First-principles data

crystal	symmetry	functional	remark	formation energy from the elements [eV per atom]
Zr3IrZnNiAl3	P-6, no. 174	WC	-	-0.7
ordered GeS0.8Se0.2	I4/mmm, no. 139	DFT-r2SCAN	-	-0.1
CaPdN	P42/mmc, no. 131	DFT-PBEsol	-	-0.6
RuB2	Pmmn	PET-OMAD-S (machine-learned potential)	-	-0.3
Ta3Ti2CN4	P3m1	DFT-HSE06	doubtful: it includes the strain energy of another functional's geometry	-1.2
Zn3ScAlS6	R3m, no. 160	r²SCAN+D3(BJ)-ATM	-	-1.2
CsRbSn2O3	R-3m, no. 166	DFT (LDA)	doubtful: it includes the strain energy of another functional's geometry	-1.7
InScB2N4	I-42m	revTPSS	-	-0.4
B3AlP2Sb2	P3m1, no. 156	DFT (LDA)	doubtful: it includes the strain energy of another functional's geometry	0.1
MgZn5Te6	P3m1, no. 156	DFT-r2SCAN	-	-0.6
ordered AuTe0.5S0.5	Cmc21, no. 36	DFT (LDA)	-	0.1
Lu2C3N6	C2/m, no. 12	DFT-PBEsol	-	-0.8